Relaxed structures from a DFT study of the etch step (*O)3Si(OCH3) + HF(g) + H2O(g) → (*O)3SiF + CH3OH(g) + H2O(g) (HF replacing OCH3, with H2O as the proton's relay) on α-cristobalite SiO2(101) with 4.9 OCH3 per nm²

They can include metastable forms, forms that only their symmetry keeps from distorting, and reference structures, such as a clean host or a free molecule. Many lattices were held, and may come from another functional. Learned potentials proposed many of the starting structures, and made any amorphous part.

A slab (8 C, 1 F, 35 H, 65 O and 32 Si atoms), relaxed in r2SCAN+rVV10 with the first 40 atoms held:
141
Lattice="12.8567 0 0 -2.0524 12.6918 0 0 0 25" pbc="T T F"
H 7.08 2.814 6
H 3.353 5.987 6
H -0.375 9.16 6
H 8.755 12.333 6
H 1.73 0.184 6.474
H 10.859 3.357 6.474
H 7.132 6.53 6.474
H 3.405 9.703 6.474
O 5.86 1.102 7.332
O 2.133 4.275 7.332
O 11.262 7.448 7.332
O 7.535 10.621 7.332
Si 6.589 2.542 7.355
Si 2.862 5.715 7.355
Si -0.866 8.888 7.355
Si 8.264 12.061 7.355
Si 2.254 0.295 7.843
O 9.267 0.518 7.774
Si 11.383 3.467 7.843
O 5.539 3.691 7.774
Si 7.656 6.64 7.843
O 1.812 6.864 7.774
Si 3.929 9.813 7.843
O 10.941 10.037 7.774
O 0 2.816 7.898
O 9.129 5.989 7.898
O 5.402 9.162 7.898
O 1.675 12.335 7.898
Si 5.232 0.017 8.345
O 2.383 1.84 8.29
Si 1.505 3.19 8.345
O 11.512 5.013 8.29
Si 10.634 6.363 8.345
O 7.785 8.186 8.29
Si 6.907 9.536 8.345
O 4.058 11.358 8.29
O 7.806 2.577 8.414
O 4.078 5.75 8.414
O 0.351 8.923 8.414
O 9.481 12.096 8.414
Si 9.104 1.719 8.843
Si 5.378 4.892 8.843
Si 1.65 8.064 8.849
Si 10.778 11.238 8.845
O 10.409 2.673 8.869
O 6.681 5.848 8.868
O 2.953 9.021 8.867
O -0.773 12.192 8.869
O 5.263 0.645 9.838
O 1.533 3.824 9.835
O 10.653 7.009 9.825
O 6.953 10.165 9.831
O 8.896 1.117 10.325
O 5.179 4.284 10.322
O 1.461 7.468 10.339
O 10.565 10.644 10.329
Si 4.7 0.358 11.323
O 0.246 2.111 11.313
Si 0.982 3.55 11.327
O 9.337 5.3 11.291
Si 10.084 6.732 11.308
O 5.588 8.484 11.293
Si 6.368 9.898 11.308
O 1.908 11.614 11.299
O 3.654 1.513 11.748
O 9.047 7.892 11.733
O 5.342 11.084 11.687
Si 9.515 1.282 11.808
Si 5.8 4.456 11.805
O -0.064 4.698 11.759
Si 2.054 7.619 11.838
Si -1.686 10.793 11.82
O 10.982 0.611 11.886
O 7.264 3.787 11.897
O 3.527 6.968 11.945
O -0.217 10.126 11.896
O 9.662 2.835 12.221
O 5.938 6.015 12.201
Si 12.491 1.01 12.317
Si 8.777 4.186 12.321
Si 5.053 7.361 12.323
O 2.168 9.171 12.272
Si 1.293 10.528 12.321
O -1.544 12.343 12.258
O 5.901 0.399 12.407
O 2.204 3.589 12.388
O 11.312 6.78 12.355
O 7.564 9.935 12.393
O 8.534 0.51 12.835
Si 3.511 2.729 12.799
O 4.801 3.702 12.825
Si -0.267 5.914 12.814
O 1.066 6.835 12.849
Si 8.865 9.081 12.821
O 10.185 10.024 12.841
Si 5.173 12.254 12.79
O 12.555 1.653 13.804
O 8.885 4.808 13.807
O 5.203 7.97 13.815
O 1.358 11.195 13.796
O 3.338 2.111 14.295
O -0.609 5.403 14.309
O 8.591 8.542 14.318
O 4.912 11.656 14.277
H 0.614 3.775 14.737
H 9.798 6.886 14.699
H 6.259 6.488 14.828
H 6.182 10.083 14.769
H 10.065 3.488 14.897
H -0.245 10.473 14.91
C 0.849 10.523 14.948
H 4.356 0.653 15.009
H 11.104 0.714 14.967
C 12.181 0.919 14.965
C 9.111 4.019 14.982
C 5.421 7.175 14.977
H 1.25 9.506 15.018
H 10.676 12.663 15.024
H 8.298 3.308 15.148
C 9.587 7.88 15.1
H 10.515 8.462 15.126
C 5.94 11.093 15.105
H 6.838 11.717 15.077
H 3.495 12.366 15.121
C 0.322 4.743 15.156
H 4.521 6.602 15.231
H 2.97 3.931 15.262
H 1.212 5.364 15.308
C 3.467 2.973 15.439
O 4.999 0.292 15.646
H 4.522 3.145 15.664
H 12.426 1.525 15.839
H 9.161 4.705 15.829
H 5.657 7.85 15.801
H 1.158 11.093 15.824
H 5.991 1.382 15.967
F 6.645 2.09 16.14
H -0.164 4.583 16.122
H 9.197 7.786 16.115
H 5.557 11.066 16.126
H 2.99 2.474 16.284

A slab (8 C, 1 F, 35 H, 65 O and 32 Si atoms), relaxed in r2SCAN+rVV10 with the first 40 atoms held:
141
Lattice="12.8567 0 0 -2.0524 12.6918 0 0 0 25" pbc="T T F"
H 7.08 2.814 6
H 3.353 5.987 6
H -0.375 9.16 6
H 8.755 12.333 6
H 1.73 0.184 6.474
H 10.859 3.357 6.474
H 7.132 6.53 6.474
H 3.405 9.703 6.474
O 5.86 1.102 7.332
O 2.133 4.275 7.332
O 11.262 7.448 7.332
O 7.535 10.621 7.332
Si 6.589 2.542 7.355
Si 2.862 5.715 7.355
Si -0.866 8.888 7.355
Si 8.264 12.061 7.355
Si 2.254 0.295 7.843
O 9.267 0.518 7.774
Si 11.383 3.467 7.843
O 5.539 3.691 7.774
Si 7.656 6.64 7.843
O 1.812 6.864 7.774
Si 3.929 9.813 7.843
O 10.941 10.037 7.774
O 0 2.816 7.898
O 9.129 5.989 7.898
O 5.402 9.162 7.898
O 1.675 12.335 7.898
Si 5.232 0.017 8.345
O 2.383 1.84 8.29
Si 1.505 3.19 8.345
O 11.512 5.013 8.29
Si 10.634 6.363 8.345
O 7.785 8.186 8.29
Si 6.907 9.536 8.345
O 4.058 11.358 8.29
O 7.806 2.577 8.414
O 4.078 5.75 8.414
O 0.351 8.923 8.414
O 9.481 12.096 8.414
Si 9.103 1.717 8.842
Si 5.378 4.892 8.84
Si 1.651 8.064 8.846
Si 10.775 11.239 8.839
O 10.408 2.675 8.867
O 6.681 5.848 8.867
O 2.95 9.025 8.869
O -0.773 12.19 8.871
O 5.274 0.619 9.841
O 1.567 3.833 9.833
O 10.671 7.003 9.828
O 6.903 10.185 9.831
O 8.903 1.102 10.314
O 5.189 4.275 10.319
O 1.477 7.45 10.331
O 10.547 10.632 10.316
O 9.464 5.232 11.313
Si 10.153 6.689 11.323
Si 4.783 0.37 11.353
O 0.478 2.062 11.377
Si 1.108 3.544 11.353
O 5.595 8.579 11.393
Si 6.375 10.007 11.356
O 1.941 11.651 11.436
O 11.148 0.623 11.656
Si 9.639 1.196 11.748
O 3.758 1.564 11.736
O 7.337 3.781 11.805
Si 5.882 4.474 11.766
O 0.014 4.642 11.808
Si 2.117 7.592 11.81
O 9.087 7.807 11.78
O -0.171 10.058 11.753
Si -1.641 10.735 11.776
O 5.43 11.197 11.843
O 3.593 6.952 11.891
O 6.034 6.046 12.109
O 9.722 2.75 12.209
O 2.222 9.149 12.244
Si 12.6 0.954 12.276
Si 8.849 4.103 12.289
Si 5.107 7.36 12.315
O 7.666 9.946 12.346
Si 1.295 10.466 12.294
O -1.46 12.266 12.264
O 5.989 0.421 12.402
O 2.348 3.653 12.39
O 11.4 6.756 12.35
O 8.843 0.314 12.813
Si 3.64 2.765 12.802
Si -0.185 5.89 12.823
O 1.15 6.81 12.845
Si 8.916 9.053 12.801
O 10.279 9.939 12.823
O 4.929 3.745 12.852
Si 5.272 12.409 13.035
O 12.514 1.539 13.789
O 8.89 4.681 13.806
O 5.204 7.805 13.875
O 1.163 10.964 13.854
O 4.768 11.094 14.208
O 3.483 2.095 14.276
O -0.507 5.411 14.337
O 8.613 8.567 14.318
F 7.198 0.704 14.421
H 6.51 10.033 14.564
H 10.825 0.723 14.7
H 0.588 3.685 14.736
H 9.653 6.792 14.666
H 0.778 9.067 14.659
H -0.601 10.202 14.657
C 11.91 0.792 14.842
H 6.593 6.526 14.752
C 0.481 10.114 14.79
H 3.994 11.523 14.776
H 2.149 12.003 14.801
H 8.448 2.952 14.906
C 9.094 3.837 14.94
H 4.888 6.037 14.942
C 5.573 6.893 14.904
H 10.275 12.471 14.897
H 10.141 3.519 14.985
H 5.207 0.453 15.129
C 0.447 4.701 15.12
H 1.41 5.226 15.127
C 9.557 7.804 15.07
H 10.543 8.282 15.068
C 5.772 10.593 15.132
O 2.892 12.251 15.398
C 3.704 2.809 15.487
H 4.713 3.235 15.509
H 2.974 3.615 15.61
H 6.227 11.433 15.664
H 12.116 1.311 15.78
H 8.859 4.422 15.832
H 5.264 9.926 15.826
H 0.752 10.441 15.795
H 5.523 7.426 15.856
H 0.067 4.649 16.143
H 9.194 7.749 16.099
H 3.591 2.104 16.313

A slab (8 C, 1 F, 35 H, 65 O and 32 Si atoms), relaxed in r2SCAN+rVV10 with the first 40 atoms held:
141
Lattice="12.8567 0 0 -2.0524 12.6918 0 0 0 25" pbc="T T F"
H 7.08 2.814 6
H 3.353 5.987 6
H -0.375 9.16 6
H 8.755 12.333 6
H 1.73 0.184 6.474
H 10.859 3.357 6.474
H 7.132 6.53 6.474
H 3.405 9.703 6.474
O 5.86 1.102 7.332
O 2.133 4.275 7.332
O 11.262 7.448 7.332
O 7.535 10.621 7.332
Si 6.589 2.542 7.355
Si 2.862 5.715 7.355
Si -0.866 8.888 7.355
Si 8.264 12.061 7.355
Si 2.254 0.295 7.843
O 9.267 0.518 7.774
Si 11.383 3.467 7.843
O 5.539 3.691 7.774
Si 7.656 6.64 7.843
O 1.812 6.864 7.774
Si 3.929 9.813 7.843
O 10.941 10.037 7.774
O 0 2.816 7.898
O 9.129 5.989 7.898
O 5.402 9.162 7.898
O 1.675 12.335 7.898
Si 5.232 0.017 8.345
O 2.383 1.84 8.29
Si 1.505 3.19 8.345
O 11.512 5.013 8.29
Si 10.634 6.363 8.345
O 7.785 8.186 8.29
Si 6.907 9.536 8.345
O 4.058 11.358 8.29
O 7.806 2.577 8.414
O 4.078 5.75 8.414
O 0.351 8.923 8.414
O 9.481 12.096 8.414
Si 9.106 1.72 8.834
Si 5.377 4.889 8.835
Si 1.65 8.065 8.847
Si 10.776 11.238 8.84
O 10.407 2.68 8.863
O 6.677 5.85 8.866
O 2.953 9.023 8.869
O -0.775 12.192 8.868
O 5.292 0.635 9.845
O 1.558 3.836 9.827
O 10.686 7.024 9.817
O 6.864 10.116 9.869
O 8.926 1.081 10.292
O 5.201 4.224 10.294
O 1.474 7.457 10.333
O 10.55 10.636 10.318
Si 1.089 3.534 11.34
O 9.457 5.294 11.307
Si 10.197 6.724 11.322
Si 4.865 0.395 11.384
O 0.429 2.066 11.355
Si 6.527 9.958 11.449
O 2.108 11.64 11.47
O -0.058 10.142 11.592
O 11.108 0.583 11.732
Si 9.629 1.249 11.735
Si 5.931 4.414 11.722
O 5.802 8.536 11.713
Si -1.542 10.756 11.736
O 3.777 1.521 11.814
O 7.389 3.727 11.758
O 0.009 4.629 11.817
O 3.658 6.997 11.771
Si 2.155 7.587 11.795
O 9.156 7.847 11.809
O 6.11 5.985 12.026
O 5.573 11.116 12.014
O 9.835 2.82 12.086
Si 8.89 4.113 12.241
O -1.434 12.291 12.226
Si 12.585 0.948 12.277
O 2.357 3.648 12.346
O 11.465 6.781 12.322
O 2.232 9.124 12.284
O 7.89 10.063 12.315
Si 1.362 10.487 12.301
O 6.108 0.573 12.403
Si 5.141 7.231 12.378
O 8.684 0.572 12.812
Si 3.646 2.785 12.794
O 4.965 3.722 12.823
Si -0.144 5.892 12.817
O 1.232 6.75 12.831
Si 9.074 9.107 12.823
O 10.481 9.91 12.833
Si 5.262 12.356 13.038
O 12.55 1.542 13.789
O 8.901 4.625 13.783
O 1.089 11.007 13.814
O 3.81 11.151 13.752
O 4.97 7.278 13.989
O 3.443 2.251 14.33
O -0.508 5.44 14.329
O 8.728 8.648 14.335
H 5.162 9.689 14.263
H 3.218 11.74 14.31
H 6.72 6.267 14.533
H 9.549 6.755 14.645
H 3.471 9.305 14.618
C 4.222 10.093 14.634
H 10.967 0.56 14.734
H 0.648 3.74 14.687
H 0.785 9.139 14.709
F 5.448 12.546 14.654
H 10.279 3.432 14.784
C 0.506 10.194 14.827
H -0.586 10.271 14.795
C 12.034 0.769 14.871
H 8.582 2.898 14.919
C 9.243 3.772 14.875
C 5.971 6.951 14.948
H 4.209 0.772 14.996
H 10.523 12.513 14.967
H 3.338 4.205 15.081
C 0.387 4.699 15.149
C 9.576 7.763 15.068
H 10.612 8.119 15.069
H 1.298 5.275 15.343
H 6.481 7.857 15.287
C 3.543 3.184 15.413
O 4.768 0.114 15.46
H 5.621 0.549 15.584
H 4.362 10.48 15.645
H 12.17 1.347 15.788
H 4.551 3.152 15.838
H 9.135 4.353 15.793
H 5.478 6.47 15.797
H 0.868 10.553 15.793
H -0.116 4.505 16.1
H 9.212 7.734 16.098
H 2.816 2.9 16.176

A slab (8 C, 1 F, 35 H, 65 O and 32 Si atoms), relaxed in r2SCAN+rVV10 with the first 40 atoms held:
141
Lattice="12.8567 0 0 -2.0524 12.6918 0 0 0 25" pbc="T T F"
H 7.08 2.814 6
H 3.353 5.987 6
H -0.375 9.16 6
H 8.755 12.333 6
H 1.73 0.184 6.474
H 10.859 3.357 6.474
H 7.132 6.53 6.474
H 3.405 9.703 6.474
O 5.86 1.102 7.332
O 2.133 4.275 7.332
O 11.262 7.448 7.332
O 7.535 10.621 7.332
Si 6.589 2.542 7.355
Si 2.862 5.715 7.355
Si -0.866 8.888 7.355
Si 8.264 12.061 7.355
Si 2.254 0.295 7.843
O 9.267 0.518 7.774
Si 11.383 3.467 7.843
O 5.539 3.691 7.774
Si 7.656 6.64 7.843
O 1.812 6.864 7.774
Si 3.929 9.813 7.843
O 10.941 10.037 7.774
O 0 2.816 7.898
O 9.129 5.989 7.898
O 5.402 9.162 7.898
O 1.675 12.335 7.898
Si 5.232 0.017 8.345
O 2.383 1.84 8.29
Si 1.505 3.19 8.345
O 11.512 5.013 8.29
Si 10.634 6.363 8.345
O 7.785 8.186 8.29
Si 6.907 9.536 8.345
O 4.058 11.358 8.29
O 7.806 2.577 8.414
O 4.078 5.75 8.414
O 0.351 8.923 8.414
O 9.481 12.096 8.414
Si 9.108 1.723 8.83
Si 5.377 4.89 8.835
Si 10.775 11.236 8.839
O 10.408 2.679 8.865
O 6.677 5.85 8.865
Si 1.648 8.064 8.852
O 2.954 9.022 8.869
O -0.778 12.194 8.866
O 1.572 3.867 9.812
O 10.697 7.042 9.808
O 5.266 0.593 9.867
O 6.872 10.114 9.87
O 8.939 1.104 10.305
O 5.216 4.219 10.295
O 1.478 7.45 10.336
O 10.532 10.63 10.31
O 0.473 2.077 11.308
Si 1.107 3.553 11.322
O 9.413 5.355 11.283
Si 10.196 6.763 11.311
Si 4.852 0.374 11.417
Si 6.543 9.958 11.449
O -0.023 10.149 11.464
O 2.091 11.642 11.595
O 11.154 0.635 11.707
Si 9.703 1.332 11.709
Si 5.94 4.434 11.723
O 5.808 8.557 11.741
Si -1.495 10.754 11.695
O 7.398 3.743 11.784
O -0.009 4.609 11.804
O 3.655 7.02 11.782
Si 2.136 7.575 11.81
O 9.177 7.906 11.794
O 3.809 1.534 11.858
O 9.88 2.9 12.047
O 6.114 6.01 12.001
O 5.564 11.135 11.97
O -1.39 12.302 12.147
Si 12.652 0.956 12.239
Si 8.899 4.168 12.234
O 2.373 3.672 12.328
O 11.461 6.773 12.316
O 2.156 9.088 12.347
O 7.899 10.105 12.319
O 6.141 0.551 12.394
Si 5.138 7.243 12.388
Si 1.311 10.464 12.374
O 8.768 0.674 12.834
Si 3.656 2.818 12.81
O 4.976 3.753 12.831
Si -0.159 5.868 12.811
O 1.233 6.694 12.828
Si 9.107 9.16 12.816
O 10.522 9.947 12.822
Si 5.395 12.439 12.893
O -0.22 1.532 13.758
O 8.943 4.676 13.774
O 0.666 10.934 13.792
O 4.977 7.256 13.996
O 3.302 10.85 13.966
O -0.535 5.409 14.317
O 8.767 8.701 14.328
O 3.44 2.322 14.354
H 6.783 6.357 14.548
H 2.962 11.595 14.508
F 5.364 12.224 14.469
H 4.895 9.697 14.595
H 10.325 3.434 14.711
H 0.656 3.735 14.683
H 9.661 6.843 14.652
H 0.734 9.065 14.734
H 11.311 0.269 14.763
H 3.3 8.972 14.84
C 12.321 0.684 14.861
C 9.32 3.84 14.866
C 6.019 7.038 14.941
C 3.86 9.91 14.873
C 0.528 10.121 14.947
H -1.866 12.556 14.936
H 8.612 3.013 14.991
H 4.23 0.877 15.076
H 3.365 4.294 15.069
C 0.365 4.684 15.147
C 9.642 7.853 15.073
H 10.661 8.253 15.083
H 6.5 7.983 15.204
H -0.501 10.209 15.309
C 3.563 3.276 15.418
H 1.258 5.281 15.358
O 4.742 0.22 15.588
H 5.655 0.528 15.551
H 1.213 10.467 15.727
H 12.367 1.288 15.77
H 4.574 3.238 15.833
H 9.318 4.455 15.768
H 5.57 6.596 15.834
H 3.85 10.305 15.895
H -0.148 4.472 16.088
H 9.267 7.811 16.098
H 2.842 3.013 16.195

A slab (8 C, 1 F, 35 H, 65 O and 32 Si atoms), relaxed in r2SCAN+rVV10 with the first 40 atoms held:
141
Lattice="12.8567 0 0 -2.0524 12.6918 0 0 0 25" pbc="T T F"
H 7.08 2.814 6
H 3.353 5.987 6
H -0.375 9.16 6
H 8.755 12.333 6
H 1.73 0.184 6.474
H 10.859 3.357 6.474
H 7.132 6.53 6.474
H 3.405 9.703 6.474
O 5.86 1.102 7.332
O 2.133 4.275 7.332
O 11.262 7.448 7.332
O 7.535 10.621 7.332
Si 6.589 2.542 7.355
Si 2.862 5.715 7.355
Si -0.866 8.888 7.355
Si 8.264 12.061 7.355
Si 2.254 0.295 7.843
O 9.267 0.518 7.774
Si 11.383 3.467 7.843
O 5.539 3.691 7.774
Si 7.656 6.64 7.843
O 1.812 6.864 7.774
Si 3.929 9.813 7.843
O 10.941 10.037 7.774
O 0 2.816 7.898
O 9.129 5.989 7.898
O 5.402 9.162 7.898
O 1.675 12.335 7.898
Si 5.232 0.017 8.345
O 2.383 1.84 8.29
Si 1.505 3.19 8.345
O 11.512 5.013 8.29
Si 10.634 6.363 8.345
O 7.785 8.186 8.29
Si 6.907 9.536 8.345
O 4.058 11.358 8.29
O 7.806 2.577 8.414
O 4.078 5.75 8.414
O 0.351 8.923 8.414
O 9.481 12.096 8.414
Si 9.105 1.719 8.848
Si 5.376 4.893 8.839
Si 1.65 8.064 8.85
Si 10.778 11.237 8.843
O 10.408 2.676 8.866
O 6.681 5.846 8.869
O 2.954 9.021 8.867
O -0.774 12.192 8.868
O 5.266 0.648 9.837
O 1.531 3.83 9.832
O 10.652 7.005 9.825
O 6.952 10.172 9.829
O 8.923 1.119 10.335
O 5.153 4.286 10.315
O 1.463 7.466 10.339
O 10.57 10.626 10.321
Si 4.714 0.353 11.323
O 0.24 2.13 11.321
Si 0.992 3.56 11.33
Si 10.126 6.744 11.327
O 5.636 8.466 11.293
Si 6.39 9.893 11.313
O 1.926 11.61 11.296
O 9.414 5.297 11.365
O 9.077 7.894 11.75
O 5.348 11.057 11.715
Si 9.538 1.282 11.824
O 3.662 1.499 11.758
O 7.276 3.776 11.808
Si 5.808 4.444 11.782
O -0.04 4.714 11.779
Si 2.084 7.617 11.827
Si -1.658 10.783 11.8
O 11.012 0.628 11.916
O 3.559 6.966 11.899
O -0.192 10.108 11.868
O 5.957 5.994 12.205
O -1.499 12.34 12.201
Si 12.534 1.001 12.326
O 9.654 2.831 12.254
Si 8.762 4.179 12.326
O 11.377 6.834 12.342
Si 5.077 7.347 12.315
O 2.202 9.17 12.258
Si 1.312 10.517 12.311
O 5.923 0.401 12.398
O 2.233 3.598 12.371
O 7.597 9.944 12.387
O 8.554 0.491 12.834
Si 3.526 2.725 12.794
O 4.834 3.678 12.819
Si -0.231 5.939 12.826
Si 8.896 9.092 12.827
O 10.216 10.036 12.841
Si 5.186 12.247 12.797
O 1.121 6.833 12.86
O -0.192 1.578 13.834
O 8.721 4.776 13.827
O 5.192 7.945 13.814
O 1.36 11.178 13.789
O 3.335 2.127 14.298
O -0.606 5.449 14.316
O 8.62 8.561 14.326
O 4.912 11.685 14.297
H 0.596 3.786 14.675
H 9.713 6.823 14.701
H 7.036 3.959 14.76
H 6.187 10.103 14.759
H 1.158 0.446 14.932
H 8.527 3.013 14.946
C 8.12 4.027 14.891
H 6.546 6.802 14.898
H -0.174 10.369 14.94
C 0.918 10.462 14.944
H 4.373 0.704 15.038
C 0.111 0.763 14.964
H 4.841 6.29 15.045
C 5.512 7.153 14.957
H 1.363 9.461 14.981
H 10.271 12.569 15.004
H 3.028 4.021 15.142
C 9.598 7.84 15.084
H 10.567 8.348 15.057
C 5.926 11.098 15.127
H 6.816 11.733 15.147
H 3.532 12.437 15.149
C 0.247 4.698 15.169
C 3.389 3.027 15.42
H 1.105 5.303 15.481
O 4.993 0.315 15.682
H 4.414 3.099 15.791
H 8.333 4.543 15.828
H 5.396 7.784 15.839
H 1.233 11.028 15.822
H -0.062 1.361 15.861
H -0.331 4.419 16.053
H 9.247 7.8 16.117
H 5.515 11.024 16.134
H 5.877 1.41 16.238
H 2.745 2.622 16.203
F 6.441 2.138 16.566

A slab (8 C, 1 F, 35 H, 65 O and 32 Si atoms), relaxed in r2SCAN+rVV10 with the first 40 atoms held:
141
Lattice="12.8567 0 0 -2.0524 12.6918 0 0 0 25" pbc="T T F"
H 7.08 2.814 6
H 3.353 5.987 6
H -0.375 9.16 6
H 8.755 12.333 6
H 1.73 0.184 6.474
H 10.859 3.357 6.474
H 7.132 6.53 6.474
H 3.405 9.703 6.474
O 5.86 1.102 7.332
O 2.133 4.275 7.332
O 11.262 7.448 7.332
O 7.535 10.621 7.332
Si 6.589 2.542 7.355
Si 2.862 5.715 7.355
Si -0.866 8.888 7.355
Si 8.264 12.061 7.355
Si 2.254 0.295 7.843
O 9.267 0.518 7.774
Si 11.383 3.467 7.843
O 5.539 3.691 7.774
Si 7.656 6.64 7.843
O 1.812 6.864 7.774
Si 3.929 9.813 7.843
O 10.941 10.037 7.774
O 0 2.816 7.898
O 9.129 5.989 7.898
O 5.402 9.162 7.898
O 1.675 12.335 7.898
Si 5.232 0.017 8.345
O 2.383 1.84 8.29
Si 1.505 3.19 8.345
O 11.512 5.013 8.29
Si 10.634 6.363 8.345
O 7.785 8.186 8.29
Si 6.907 9.536 8.345
O 4.058 11.358 8.29
O 7.806 2.577 8.414
O 4.078 5.75 8.414
O 0.351 8.923 8.414
O 9.481 12.096 8.414
Si 9.106 1.719 8.847
Si 5.376 4.893 8.839
Si 1.65 8.064 8.849
Si 10.778 11.237 8.843
O 10.408 2.676 8.867
O 6.681 5.846 8.868
O 2.953 9.022 8.867
O -0.774 12.192 8.868
O 5.265 0.648 9.837
O 1.531 3.827 9.833
O 10.652 7.006 9.826
O 6.951 10.172 9.828
O 8.924 1.119 10.335
O 5.153 4.282 10.314
O 1.466 7.465 10.338
O 10.566 10.629 10.322
Si 4.706 0.363 11.323
O 0.229 2.137 11.323
Si 0.984 3.566 11.33
O 9.383 5.305 11.344
Si 10.109 6.747 11.322
O 5.617 8.482 11.301
Si 6.382 9.905 11.312
O 1.909 11.624 11.304
O 9.065 7.903 11.741
O 5.347 11.079 11.704
Si 9.532 1.289 11.826
O 3.659 1.517 11.75
O 7.264 3.773 11.825
Si 5.801 4.449 11.783
O -0.046 4.726 11.768
Si 2.077 7.624 11.829
Si -1.667 10.787 11.803
O 11.003 0.631 11.931
O 3.549 6.969 11.923
O -0.202 10.111 11.874
O 9.653 2.842 12.244
O 5.955 6.005 12.188
O -1.509 12.344 12.205
Si 12.527 1.007 12.329
Si 8.755 4.186 12.319
Si 5.073 7.353 12.317
O 2.198 9.179 12.25
Si 1.302 10.522 12.313
O 5.91 0.408 12.403
O 2.218 3.602 12.38
O 11.348 6.823 12.353
O 7.587 9.954 12.388
O 8.54 0.511 12.838
Si 3.518 2.736 12.796
O 4.82 3.697 12.824
Si -0.243 5.944 12.822
Si 8.883 9.097 12.824
O 10.205 10.038 12.842
Si 5.178 12.259 12.796
O 1.099 6.852 12.857
O -0.192 1.592 13.834
O 8.739 4.795 13.815
O 5.211 7.944 13.818
O 1.348 11.17 13.797
O 3.337 2.124 14.294
O -0.592 5.445 14.317
O 8.601 8.565 14.321
O 4.906 11.682 14.289
H 0.594 3.784 14.724
H 9.658 6.816 14.735
H 7.205 3.74 14.781
H 6.349 6.516 14.82
H 6.137 10.075 14.77
H 1.062 0.364 14.945
C 8.252 4.024 14.922
H -0.173 10.267 14.899
C 0.909 10.437 14.942
H 4.349 0.67 15.033
C 0.045 0.768 14.973
C 5.457 7.134 14.965
H 10.551 8.33 15.04
H 1.42 9.469 15.005
H 10.134 12.631 15.024
H 8.844 3.115 15.058
C 9.569 7.846 15.091
C 5.921 11.089 15.114
H 6.834 11.691 15.088
H 3.5 12.394 15.141
H 3.047 4.006 15.17
C 0.315 4.749 15.16
H 4.598 6.489 15.181
H 1.215 5.349 15.335
C 3.411 3.008 15.428
O 4.966 0.276 15.675
H 4.443 3.076 15.781
H 8.334 4.64 15.818
H 5.622 7.801 15.812
H 1.153 11.028 15.825
H -0.074 1.389 15.862
H -0.185 4.577 16.115
H 9.229 7.846 16.128
H 5.538 11.064 16.134
H 5.886 1.356 16.194
H 2.78 2.593 16.216
F 6.482 2.072 16.493

A slab (8 C, 1 F, 35 H, 65 O and 32 Si atoms), relaxed in r2SCAN+rVV10 with the first 40 atoms held:
141
Lattice="12.8567 0 0 -2.0524 12.6918 0 0 0 25" pbc="T T F"
H 7.08 2.814 6
H 3.353 5.987 6
H -0.375 9.16 6
H 8.755 12.333 6
H 1.73 0.184 6.474
H 10.859 3.357 6.474
H 7.132 6.53 6.474
H 3.405 9.703 6.474
O 5.86 1.102 7.332
O 2.133 4.275 7.332
O 11.262 7.448 7.332
O 7.535 10.621 7.332
Si 6.589 2.542 7.355
Si 2.862 5.715 7.355
Si -0.866 8.888 7.355
Si 8.264 12.061 7.355
Si 2.254 0.295 7.843
O 9.267 0.518 7.774
Si 11.383 3.467 7.843
O 5.539 3.691 7.774
Si 7.656 6.64 7.843
O 1.812 6.864 7.774
Si 3.929 9.813 7.843
O 10.941 10.037 7.774
O 0 2.816 7.898
O 9.129 5.989 7.898
O 5.402 9.162 7.898
O 1.675 12.335 7.898
Si 5.232 0.017 8.345
O 2.383 1.84 8.29
Si 1.505 3.19 8.345
O 11.512 5.013 8.29
Si 10.634 6.363 8.345
O 7.785 8.186 8.29
Si 6.907 9.536 8.345
O 4.058 11.358 8.29
O 7.806 2.577 8.414
O 4.078 5.75 8.414
O 0.351 8.923 8.414
O 9.481 12.096 8.414
Si 9.106 1.719 8.847
Si 5.375 4.893 8.839
Si 1.65 8.064 8.849
Si 10.778 11.237 8.843
O 10.408 2.676 8.867
O 6.681 5.845 8.869
O 2.953 9.021 8.867
O -0.773 12.191 8.868
O 5.268 0.648 9.837
O 1.533 3.831 9.832
O 10.65 7.002 9.827
O 6.955 10.17 9.83
O 8.923 1.122 10.336
O 5.15 4.285 10.315
O 1.464 7.468 10.339
O 10.565 10.631 10.322
Si 4.715 0.354 11.323
O 0.239 2.129 11.312
Si 0.99 3.56 11.328
Si 10.119 6.742 11.327
O 5.633 8.47 11.301
Si 6.39 9.896 11.314
O 1.927 11.611 11.299
O 9.399 5.298 11.366
O 9.073 7.896 11.747
O 5.351 11.065 11.708
Si 9.535 1.285 11.825
O 3.663 1.502 11.753
O 7.268 3.77 11.812
Si 5.802 4.442 11.783
O -0.042 4.714 11.775
Si 2.081 7.62 11.829
Si -1.664 10.786 11.801
O 11.008 0.631 11.919
O 3.556 6.97 11.908
O -0.197 10.111 11.862
O 5.955 5.994 12.201
O -1.506 12.341 12.211
Si 12.531 1.006 12.323
O 9.651 2.835 12.257
Si 8.752 4.179 12.329
O 11.366 6.826 12.348
Si 5.077 7.347 12.318
O 2.197 9.172 12.261
Si 1.306 10.519 12.31
O 5.921 0.403 12.4
O 2.227 3.594 12.375
O 7.595 9.948 12.39
O 8.551 0.496 12.836
Si 3.522 2.723 12.795
O 4.826 3.681 12.823
Si -0.234 5.937 12.823
Si 8.892 9.092 12.827
O 10.214 10.034 12.842
Si 5.185 12.249 12.795
O 1.114 6.836 12.858
O -0.193 1.604 13.823
O 8.706 4.778 13.828
O 5.201 7.937 13.82
O 1.34 11.177 13.79
O 3.334 2.111 14.293
O -0.593 5.445 14.317
O 8.616 8.558 14.325
O 4.91 11.679 14.291
H 0.604 3.788 14.711
H 7.05 3.858 14.723
H 9.678 6.808 14.722
H 6.155 10.08 14.766
C 8.116 4.029 14.899
H 6.531 6.73 14.867
H -0.266 10.419 14.878
C 0.827 10.48 14.927
H 1.061 0.409 14.966
H 4.359 0.669 15.034
C 0.037 0.795 14.974
H 8.608 3.06 15.023
C 5.521 7.137 14.958
H 10.571 8.321 15.028
H 1.239 9.466 14.984
H 10.139 12.647 15.022
H 4.806 6.315 15.077
C 9.591 7.835 15.084
C 5.924 11.087 15.118
H 6.83 11.699 15.109
H 3.514 12.398 15.143
H 3.061 4.003 15.155
C 0.306 4.74 15.162
C 3.385 2.995 15.427
H 1.196 5.346 15.367
O 4.976 0.276 15.677
H 4.403 3.034 15.822
H 8.235 4.606 15.817
H 5.47 7.78 15.838
H 1.124 11.039 15.815
H -0.108 1.423 15.855
H -0.209 4.54 16.103
H 9.258 7.828 16.123
H 5.53 11.047 16.134
H 5.883 1.357 16.223
H 2.711 2.6 16.19
F 6.464 2.073 16.546
